DFT results

With PBEsol, we obtain for InNaO (P4/mmm) a volume per atom of 17 Å^3/atom.
With r²SCAN+D3(BJ), we obtain for Ag₂CaH₂Cl₂ (P4/mmm) a volume per atom of 21 Å^3/atom.